[HSE06 hybrid DFT] GaAlLi2K4P4 (I222, #23): V/N = 23 Å^3/atom
[vdW-DF-C09] NiFe7 (Cmmm, #65): total magnetic moment per atom = 2.0 μB/atom
[DFT-LDA] MgLaPtIn3 (Pmma), -4.5% biaxial strain in the (001) plane: calculated E_g = 0.0 eV
[r2SCAN+D3(BJ)] Ca3Sr2Ba (P4/mmm, #123), +2% (100) biaxial strain, out-of-plane dimension fixed: electronic DOS in a window of about ±0.2 eV centered on the Fermi energy = 1.457 states/eV per atom, E_strained − E_unstrained = 3.315 meV/atom, mean in-plane stress σ_∥ (positive = tensile) = 0.482 GPa